Simulation summary

Within LAK ΔSCF on r2SCAN geometries, an O atom (neighbours Ga at 1.79 Å (which has 4 O), Zn at 1.91 Å (4 O), Zn at 1.93 Å (4 O); 2.53 Å from the defect) at interstitial H (charge -1; as H on metal; nearest metals Zn at 1.6 Å, Zn at 1.7 Å, Zn at 2.5 Å, Zn at 3.0 Å and Ga at 3.0 Å) in amorphous oxide of Ga and Zn in the atomic ratio 1:5 (remark: not checked against measurements; a learned potential made the glass; usually not the lowest form at this charge; includes a lasting rearrangement of the glass; without the cell's charged background, about 0.2 eV higher per unit of positive charge) is found to have an O 1s core-level shift (CLS) from the mean O binding energy in the pristine film of -0.57 eV.
Within HSE06 ΔSCF on r2SCAN geometries, an O atom (neighbours Ga at 1.84 Å (which has 4 O), Zn at 2.01 Å (3 O), Zn at 2.07 Å (4 O), In at 2.23 Å (6 O); 2.29 Å from the defect) at an O vacancy (charge +2; the missing O was bonded to 1 Ga and 2 Zn; nearest metals Zn at 2.0 Å, Ga at 2.4 Å, Zn at 2.7 Å, Zn at 2.8 Å and Ga at 3.3 Å) in amorphous In-Ga-Zn oxide (In:Ga:Zn = 2:1:3) (remark: not checked against measurements; a learned potential made the glass; includes a lasting rearrangement of the glass; without the cell's charged background, about 0.2 eV higher per unit of positive charge) is found to have an O 1s core-level shift (CLS) from the mean O binding energy in the pristine film of 0.49 eV.